Q: What does PBE+D3(BJ) give for Pt₄SeS₇ [P3m1, #156]?
A: The cell length a is 7.202 Å, the c is 4.712 Å, the mass per unit volume is 8.502 g cm⁻³, the mean nearest-neighbor separation is 2.401 Å and the mean spacing of neighbouring layers is 4.712 Å.

Task: estimate the DFT (PBE) result for a (100)-oriented surface of Ag [C2/m, #12] (8.8 Å thick).
Answer: surface energy per unit area 0.89 J/m2
In experiments on Ag (Fm-3m), the mean surface energy is 1.14 J/m² (crystal-vapour).

Task: estimate the DFT (r2SCAN) result for a (110) film of CsI (about 10 Å thick, with Tl for the outermost Cs).
Answer: electron affinity (EA) 3.69 eV

Task: estimate the optB88-vdW result for AgCuZn [Imma, #74].
Answer: computed electronic band gap 0.00 eV

Task: estimate the SCAN result for substitutional strontium on the sodium site in NaCrO₂ [C2/m, #12] (1/8 substitution) (remark: doubtful: it includes the strain energy of another functional's geometry).
Answer: substitutional energy 1.17 eV

Task: estimate the AM05 result for the (110) surface of MgO [F-43m] (9.8 Å film).
Answer: computed electronic band gap 2.88 eV
Experimentally, bulk MgO (rocksalt, Fm-3m) has a band gap of 7.77 eV (300 K).

Task: estimate the optB88-vdW result for a (110)-oriented surface of Ti₂AgIn [P4mm, #99] (9.3 Å thick).
Answer: workfunction 3.99 eV

Q: What does revPBE+D3(BJ) give for a neutral vacant sulfur site in a sheet of Al₂SeS (36-atom cell, chemical potentials of the pure elements) (remark: doubtful: it includes the strain energy of another functional's geometry)?
A: The E_f is 4.09 eV.